First-principles data

## Cp adlayer on Al-terminated Ni$_2$Al$_3$(10-11), 1.93 nm² surface supercell
rev-vdW-DF2 results
remark: not checked against measurements; at best metastable in rev-vdW-DF2; a forced packing, past saturation
mean formation energy per adsorbate (6.2 per nm², against CH4(g) and H2(g)): 6.25 eV

## adlayer of Cp on Al/Cu-terminated η2-CuAl(001) (axes b < c < a), 1.23 nm² surface supercell
rev-vdW-DF2 results
remark: not checked against measurements
mean formation energy per adsorbate (5.7 per nm², against CH4(g) and H2(g)): 5.95 eV